Calculated properties

Formula	System	Method	Remark	Result
amorphous In-Ga oxide (In:Ga = 2:1)	O atom (bonded to 2 In; to 3 In without the defect; 3.02 Å from the defect) at interstitial H (charge -1; as a hydroxyl; nearest metals Ga at 2.5 Å, In at 2.5 Å, In at 2.9 Å, In at 2.9 Å and Ga at 2.9 Å)	LAK on r2SCAN geometries	such values missed their lab check; a learned potential made the glass; metals trap two of the electrons, and in HSE06 such forms are almost never as stable as charge +1; includes a lasting rearrangement of the glass	C_Q(¹⁷O) 3.73 MHz
amorphous In-Ga-Zn oxide (In:Ga:Zn = 2:3:1)	O atom (bonded to 2 In and 1 Ga; 3.62 Å from the defect) at an O vacancy holding two H (charge 0; as two H on metals; the missing O was bonded to 1 In and 2 Ga; nearest metals In at 1.9 Å, Ga at 2.0 Å, Ga at 2.5 Å, Ga at 3.2 Å and Ga at 3.6 Å)	LAK on r2SCAN geometries	such values missed their lab check; a learned potential made the glass; includes a lasting rearrangement of the glass	C_Q(¹⁷O) 5.33 MHz
amorphous oxide of In and Zn in the atomic ratio 1:3	O atom (bonded to 4 Zn; 3.95 Å from the defect) at interstitial H (charge -1; as H on metal; nearest metals Zn at 1.6 Å, Zn at 1.7 Å, Zn at 2.0 Å, Zn at 2.6 Å and Zn at 3.4 Å)	LAK on r2SCAN geometries	such values missed their lab check; a learned potential made the glass; usually not the lowest form at this charge	C_Q(¹⁷O) -1.72 MHz
amorphous multicomponent oxide with In, Ga and Zn cations in a mole ratio of 4:1:1	O atom (bonded to 3 In and 1 Ga; 2.81 Å from the defect) at an O vacancy holding one H (charge -1; as H on metal; the missing O was bonded to 3 In; nearest metals In at 2.0 Å, In at 2.1 Å, In at 2.3 Å, In at 3.1 Å and In at 3.3 Å)	LAK on r2SCAN geometries	such values missed their lab check; a learned potential made the glass; metals trap two of the electrons, and in HSE06 such forms are almost never as stable as charge +1; includes a lasting rearrangement of the glass; the sign means little, as η is near 1	C_Q(¹⁷O) -2.22 MHz
amorphous InGaZnO4 quenched at 3 K/ps	O atom (bonded to 2 In and 1 Ga; to 3 In and 1 Ga without the defect; 3.73 Å from the defect) at interstitial H (charge -1; as a hydroxyl; nearest metals Zn at 2.5 Å, In at 2.5 Å, Zn at 2.5 Å, In at 2.6 Å and Zn at 2.6 Å)	r²SCAN	such values missed their lab check; a learned potential made the glass; it may ionize in a larger cell; metals trap two of the electrons, and in HSE06 such forms are almost never as stable as charge +1; includes a lasting rearrangement of the glass	C_Q(¹⁷O) 3.94 MHz; ηQ 0.19
amorphous oxide of In and Ga in the atomic ratio 1:5	O atom (bonded to 3 Ga; 3.54 Å from the defect) at an O vacancy (charge +2; the missing O was bonded to 4 Ga; nearest metals Ga at 2.2 Å, Ga at 2.3 Å, Ga at 3.1 Å, Ga at 3.1 Å and Ga at 3.1 Å)	HSE06 on r2SCAN geometries	such values missed their lab check; a learned potential made the glass; includes a lasting rearrangement of the glass	C_Q(¹⁷O) 3.32 MHz
In2O3 in the amorphous phase	O atom (bonded to 4 In; 3.00 Å from the defect) at an O vacancy holding one H (charge +1; as H on metal; the missing O was bonded to 4 In; nearest metals In at 2.0 Å, In at 2.4 Å, In at 2.5 Å, In at 2.6 Å and In at 3.4 Å)	r²SCAN	such values missed their lab check; a learned potential made the glass	C_Q(¹⁷O) -0.99 MHz; ηQ 0.56
amorphous oxide of In and Ga in the atomic ratio 1:1	O atom (bonded to 2 In and 1 Ga; 3.20 Å from the defect) at interstitial H (charge +1; as a hydroxyl; nearest metals In at 2.6 Å, In at 2.6 Å, In at 3.0 Å, In at 3.4 Å and In at 3.4 Å)	HSE06 on r2SCAN geometries	such values missed their lab check; a learned potential made the glass	C_Q(¹⁷O) 5.78 MHz
amorphous multicomponent oxide with In, Ga and Zn cations in a mole ratio of 5:1:3	O atom (bonded to 4 In at 2.15 to 2.39 Å), quenched sample no. 5, free of defects	r2SCAN with semicore states	such values missed their lab check; a learned potential made the glass	C_Q(¹⁷O) 2.79 MHz
amorphous In-Ga-Zn oxide (In:Ga:Zn = 2:1:3)	O atom (bonded to 4 Zn; 2.44 Å from the defect) at interstitial H (charge -1; as H on metal; nearest metals Zn at 1.6 Å, Zn at 1.7 Å, Zn at 2.8 Å, Zn at 2.8 Å and Ga at 3.0 Å)	HSE06 on r2SCAN geometries	such values missed their lab check; a learned potential made the glass; usually not the lowest form at this charge	C_Q(¹⁷O) -2.73 MHz
amorphous oxide of In and Zn in the atomic ratio 2:1	O atom (bonded to 3 In and 1 Zn; 3.20 Å from the defect) at an O vacancy holding two H (charge 0; as two H on metals; the missing O was bonded to 4 In; nearest metals In at 1.9 Å, In at 2.1 Å, In at 2.4 Å, In at 2.6 Å and In at 3.4 Å)	LAK on r2SCAN geometries	such values missed their lab check; a learned potential made the glass	C_Q(¹⁷O) 2.28 MHz
amorphous multicomponent oxide with In, Ga and Zn cations in a mole ratio of 1:3:2	O atom (bonded to 2 In and 1 Ga; 3.24 Å from the defect) at interstitial H (charge -1; as a hydroxyl; nearest metals Zn at 2.7 Å, Ga at 2.7 Å, Ga at 2.9 Å, In at 2.9 Å and Ga at 3.2 Å)	HSE06 on r2SCAN geometries	such values missed their lab check; a learned potential made the glass; metals trap two of the electrons, and in HSE06 such forms are almost never as stable as charge +1	C_Q(¹⁷O) 5.85 MHz
amorphous oxide of Ga and Zn in the atomic ratio 1:5	O atom (bonded to 4 Zn; 3.25 Å from the defect) at an O vacancy (charge 0; the missing O was bonded to 1 Ga and 3 Zn; nearest metals Ga at 1.5 Å, Zn at 1.6 Å, Zn at 2.7 Å, Zn at 2.8 Å and Zn at 3.1 Å)	HSE06 on r2SCAN geometries	such values missed their lab check; a learned potential made the glass	C_Q(¹⁷O) 1.07 MHz
amorphous oxide of In and Zn in the atomic ratio 1:5	O atom (bonded to 4 Zn at 1.89 to 2.05 Å), quenched sample no. 5, free of defects	r2SCAN with semicore states	such values missed their lab check; a learned potential made the glass	C_Q(¹⁷O) -1.87 MHz
amorphous oxide of Ga and Zn in the atomic ratio 5:1	O atom (bonded to 3 Ga at 1.89 to 1.96 Å) (the lower in coupling of 2 such), quenched sample no. 4, free of defects	LAK on r2SCAN geometries	such values missed their lab check; a learned potential made the glass	C_Q(¹⁷O) 3.87 MHz
amorphous multicomponent oxide with In, Ga and Zn cations in a mole ratio of 3:1:1	O atom (bonded to 3 In and 1 Zn at 1.97 to 2.34 Å), quenched sample no. 6, free of defects	LAK on r2SCAN geometries	such values missed their lab check; a learned potential made the glass	C_Q(¹⁷O) -1.22 MHz
amorphous In-Zn oxide (In:Zn = 5:1)	O atom (bonded to 3 In; 2.80 Å from the defect) at an O vacancy holding one H (charge +1; as H on metal; the missing O was bonded to 4 In; nearest metals In at 2.1 Å, In at 2.2 Å, In at 2.2 Å, In at 2.4 Å and In at 3.8 Å)	LAK on r2SCAN geometries	such values missed their lab check; a learned potential made the glass; includes a lasting rearrangement of the glass	C_Q(¹⁷O) 5.77 MHz
amorphous oxide of In and Ga in the atomic ratio 3:1	O atom (bonded to 3 In; 3.63 Å from the defect) at an O vacancy holding two H (charge +2; as one H on metal and a hydroxyl; the missing O was bonded to 3 In and 1 Ga; nearest metals In at 2.1 Å, Ga at 2.2 Å, In at 2.2 Å, In at 2.5 Å and In at 3.4 Å)	r²SCAN	such values missed their lab check; a learned potential made the glass	C_Q(¹⁷O) 4.49 MHz; ηQ 0.50
amorphous oxide of Ga and Zn in the atomic ratio 1:1	O atom (bonded to 2 Ga and 2 Zn; 3.82 Å from the defect) at an O vacancy holding one H (charge +1; as H on metal; the missing O was bonded to 2 Ga and 1 Zn; nearest metals Ga at 1.8 Å, Ga at 1.9 Å, Zn at 2.6 Å, Zn at 2.9 Å and Ga at 3.3 Å)	LAK on r2SCAN geometries	such values missed their lab check; a learned potential made the glass; the sign means little, as η is near 1	C_Q(¹⁷O) 1.83 MHz
amorphous multicomponent oxide with In, Ga and Zn cations in a mole ratio of 2:1:2	O atom (bonded to 2 In and 1 Zn; to 2 In and 2 Zn without the defect; 1.57 Å from the defect) at interstitial H (charge -1; as a hydroxyl; nearest metals Zn at 2.6 Å, In at 2.6 Å, In at 2.9 Å, In at 2.9 Å and In at 3.0 Å)	HSE06 on r2SCAN geometries	such values missed their lab check; a learned potential made the glass; it may ionize in a larger cell; metals trap two of the electrons, and in HSE06 such forms are almost never as stable as charge +1	C_Q(¹⁷O) 2.74 MHz
amorphous Ga-Zn oxide (Ga:Zn = 2:1)	O atom (bonded to 1 Ga and 2 Zn; 3.34 Å from the defect) at an O vacancy holding one H (charge -1; as H on metal; the missing O was bonded to 3 Ga; nearest metals Ga at 1.7 Å, Ga at 1.8 Å, Ga at 2.2 Å, Zn at 2.9 Å and Ga at 3.1 Å)	HSE06 on r2SCAN geometries	such values missed their lab check; a learned potential made the glass; metals trap two of the electrons	C_Q(¹⁷O) 5.70 MHz
amorphous multicomponent oxide with In, Ga and Zn cations in a mole ratio of 1:4:1	O atom (bonded to 3 Ga and 1 Zn at 1.88 to 2.49 Å), quenched sample no. 3, free of defects	r2SCAN with semicore states	such values missed their lab check; a learned potential made the glass	C_Q(¹⁷O) 5.64 MHz
Ga2O3 in the amorphous phase	O atom (bonded to 3 Ga; 2.42 Å from the defect) at an O vacancy (charge +2; the missing O was bonded to 3 Ga; nearest metals Ga at 2.1 Å, Ga at 2.1 Å, Ga at 2.2 Å, Ga at 3.1 Å and Ga at 3.1 Å)	r²SCAN	such values missed their lab check; a learned potential made the glass; the sign means little, as η is near 1	C_Q(¹⁷O) 5.09 MHz; ηQ 0.94
amorphous multicomponent oxide with In, Ga and Zn cations in a mole ratio of 3:2:1	O atom (bonded to 2 Ga and 1 Zn; 3.75 Å from the defect) at an O vacancy holding one H (charge +1; as H on metal; the missing O was bonded to 1 In, 1 Ga and 2 Zn; nearest metals Ga at 1.9 Å, Zn at 2.3 Å, In at 2.5 Å, Zn at 2.6 Å and Ga at 3.2 Å)	LAK on r2SCAN geometries	such values missed their lab check; a learned potential made the glass; includes a lasting rearrangement of the glass	C_Q(¹⁷O) 5.04 MHz
amorphous multicomponent oxide with In, Ga and Zn cations in a mole ratio of 1:3:6	O atom (bonded to 1 In, 1 Ga and 1 Zn; 3.54 Å from the defect) at interstitial H (charge +1; as a hydroxyl; nearest metals Zn at 2.3 Å, Zn at 2.4 Å, Zn at 2.8 Å, Zn at 2.9 Å and In at 2.9 Å)	LAK on r2SCAN geometries	such values missed their lab check; a learned potential made the glass	C_Q(¹⁷O) 5.20 MHz
amorphous multicomponent oxide with In, Ga and Zn cations in a mole ratio of 5:1:6	O atom (bonded to 3 In and 1 Zn; 3.97 Å from the defect) at interstitial H (charge +1; as a hydroxyl; nearest metals Ga at 2.6 Å, In at 2.7 Å, In at 2.8 Å, In at 2.9 Å and Zn at 3.3 Å)	HSE06 on r2SCAN geometries	such values missed their lab check; a learned potential made the glass	C_Q(¹⁷O) 3.92 MHz
amorphous oxide of Ga and Zn in the atomic ratio 1:2	O atom (bonded to 1 Ga and 2 Zn; 3.65 Å from the defect) at an O vacancy holding one H (charge +1; as H on metal; the missing O was bonded to 1 Ga and 2 Zn; nearest metals Ga at 1.8 Å, Zn at 1.9 Å, Zn at 2.6 Å, Zn at 3.4 Å and Ga at 3.4 Å)	LAK on r2SCAN geometries	such values missed their lab check; a learned potential made the glass	C_Q(¹⁷O) 4.80 MHz
amorphous multicomponent oxide with In, Ga and Zn cations in a mole ratio of 10:1:1	O atom (bonded to 2 In and 1 Ga at 2.07 to 2.28 Å), quenched sample no. 7, free of defects	LAK on r2SCAN geometries	such values missed their lab check; a learned potential made the glass	C_Q(¹⁷O) -3.99 MHz
amorphous oxide of In and Ga in the atomic ratio 1:2	O atom (bonded to 3 Ga; 3.69 Å from the defect) at an O vacancy with one H 3.4 Å away (charge +1; as H on metal; the missing O was bonded to 1 In and 3 Ga; the metals nearest to the vacant site are Ga at 1.8 Å, Ga at 2.0 Å, Ga at 2.2 Å, In at 2.7 Å and Ga at 3.3 Å)	HSE06 on r2SCAN geometries	such values missed their lab check; a learned potential made the glass	C_Q(¹⁷O) 5.44 MHz
amorphous multicomponent oxide with In, Ga and Zn cations in a mole ratio of 1:2:1	O atom (bonded to 2 Ga and 1 Zn; 3.48 Å from the defect) at interstitial H (charge -1; as a hydroxyl; nearest metals In at 2.7 Å, In at 2.9 Å, Ga at 3.1 Å, Ga at 3.2 Å and In at 3.2 Å)	r²SCAN	such values missed their lab check; a learned potential made the glass; metals trap two of the electrons, and in HSE06 such forms are almost never as stable as charge +1; includes a lasting rearrangement of the glass	C_Q(¹⁷O) 5.52 MHz; ηQ 0.62
amorphous oxide of In and Zn in the atomic ratio 1:2	O atom (bonded to 2 In and 3 Zn; to 2 In and 2 Zn without the defect; 3.61 Å from the defect) at an O vacancy holding two H (charge 0; as two H on metals; the missing O was bonded to 1 In and 3 Zn; nearest metals Zn at 1.9 Å, Zn at 2.0 Å, In at 2.1 Å, Zn at 2.7 Å and Zn at 2.9 Å)	HSE06 on r2SCAN geometries	such values missed their lab check; a learned potential made the glass	C_Q(¹⁷O) -2.25 MHz
amorphous multicomponent oxide with In, Ga and Zn cations in a mole ratio of 2:1:1	O atom (bonded to 2 In, 1 Ga and 1 Zn at 1.89 to 2.23 Å), quenched sample no. 8, free of defects	LAK on r2SCAN geometries	such values missed their lab check; a learned potential made the glass	C_Q(¹⁷O) 2.23 MHz